Calculated properties

[DFT (r2SCAN)] Ge vacancy near the SiO2/Si0.75Ge0.25(001) interface (Si0.75Ge0.25 strained to Si), 6.1 Å into the Si0.75Ge0.25 from interface 2, at a site bonded to 1 Ge + 3 Si (remark: one site in one model; one charge is only metastable; a nearby site is lower; a lower state of another sort isn't counted; the same calculation in HSE06 missed its lab check): energy of the +1/0 transition level relative to the valence-band edge of Si0.75Ge0.25 = -0.16 eV
[TASK] interstitial germanium close to the interface of a HfO2/SiO2 bilayer on (001)-oriented Si0.75Ge0.25 biaxially strained to the Si lattice constant, 2.3 Å into the amorphous SiO2 from interface 4, the lower (001) face of Si0.75Ge0.25 against SiO2, bonded to 3 O at charge +2, bonded to 1 H + 1 O + 1 Si at charge 0 (remark: one site in one model; one charge is only metastable; the defect moves or rebonds away from this site; the same calculation in HSE06 missed its lab check): energy of the +2/0 transition level relative to the valence-band edge of Si0.75Ge0.25 = -0.97 eV, energy of the +1/0 transition level relative to the valence-band edge of Si0.75Ge0.25 = -1.42 eV